Computed values

Q: What does ωB97M-V/SMD//B3LYP-D4 with no outer waters give for the monocation [YF(OH)(H₂O)₆]⁺ in water solution (eight-coordinate dodecahedral, singlet spin state)?
A: The Wiberg bond order from Y to F is 0.57, the Wiberg bond order from Y to hydroxide is 0.66, the lowest Wiberg bond order from Y to water is 0.23 and the highest Wiberg bond order from Y to water is 0.27.